{"formula": "AgAu3Ge", "sg": "C2/c", "xc": "DFT-LDA", "electronic DOS in a window of about ±0.2 eV centered on the Fermi energy [states/eV per atom]": 0.297}
{"formula": "orthorhombic NiCo2Si2 (nickel cobalt silicide)", "sg": "Pmma", "xc": "vdW-DF3-opt1", "electronic DOS in a window of about ±0.2 eV centered on the Fermi energy [states/eV per atom]": 0.603}
{"formula": "trigonal Au2In2Sb (gold indium antimonide)", "sg": "P-3m1", "case": "ε_biax = -1% in the (0001) plane", "xc": "PBEsol+D3", "remark": "doubtful", "electronic DOS in a window of about ±0.2 eV centered on the Fermi energy [states/eV per atom]": 0.376}
{"formula": "tetragonal VMoFe intermetallic", "sg": "P4/nmm", "xc": "DFT (PBEsol)", "electronic DOS in a window of about ±0.2 eV centered on the Fermi energy [states/eV per atom]": 0.650, "spin polarization around the Fermi energy [%]": -2.56, "largest local spin magnetic moment μ_spin [μ_B]": 1.948, "magnetocrystalline anisotropy per atom (positive favours an easy axis over an easy plane) [meV atom⁻¹]": -0.045, "K_MCA (> 0 for an easy axis) [MJ/m³]": -0.557, "M_orb for the most magnetic atomic species [μ_B]": 0.042}
{"formula": "orthorhombic In2B2As3Sb", "sg": "Fmm2", "case": "pressurized to 1 GPa", "xc": "r2SCAN meta-GGA", "electronic DOS in a window of about ±0.2 eV centered on the Fermi energy [states/eV per atom]": 0.041}
{"formula": "rhombohedral Y4Pd2ZnGa intermetallic", "sg": "R-3m", "xc": "r2SCAN meta-GGA", "electronic DOS in a window of about ±0.2 eV centered on the Fermi energy [states/eV per atom]": 0.598, "Voigt–Reuss–Hill shear modulus [GPa]": 30.47, "aggregate Young's modulus Y (VRH) [GPa]": 81.27, "elastic constant C11 [GPa]": 125.5, "elastic constant C12 [GPa]": 61.54, "elastic constant C13 [GPa]": 58.40}
{"formula": "rhombohedral Cu3Se2 (copper selenide)", "sg": "R32", "case": "(0001) biaxial strain, ε∥ = +3.6%, ε⊥ = 0", "xc": "OFR2", "electronic DOS in a window of about ±0.2 eV centered on the Fermi energy [states/eV per atom]": 0.866}
{"formula": "rhombohedral Ag2Se3 (silver selenide)", "sg": "R-3m", "xc": "HSE06+D3(BJ)", "electronic DOS in a window of about ±0.2 eV centered on the Fermi energy [states/eV per atom]": 0.333}